1. rutile TiO2, nickel on the titanium site (Ni_Ti), charge +1, spin 1/2, about C1 symmetry, nucleus: Ni with 6 O at 1.85 to 1.89 Å, part of the defect, 1.85 Å from the atom with the most spin: DFT-HSE06 (remark: not checked against measurements; this charge is never the stable one; the ground state is unsure) eQV_zz/h for ⁶¹Ni -6.65 MHz, asymmetry parameter of the electric-field-gradient (EFG) tensor 0.54
2. hafnon (HfSiO4), nickel on the hafnium site (Ni_Hf), charge -1, spin 3/2, about Cs symmetry, nucleus: Ni with 6 O at 1.99 to 2.13 Å, part of the defect and with the most spin: DFT-HSE06 (remark: not checked against measurements) eQV_zz/h for ⁶¹Ni -64.5 MHz, asymmetry parameter of the electric-field-gradient (EFG) tensor 0.39
3. wurtzite AlN, nickel on the aluminum site (Ni_Al), charge +1, spin 1, about C3v symmetry, nucleus: Ni with 4 N at 1.89 to 1.93 Å, part of the defect and with the most spin: DD-PBE0 on HSE06 geometries (remark: not checked against measurements; may be spin-contaminated) eQV_zz/h for ⁶¹Ni 30.5 MHz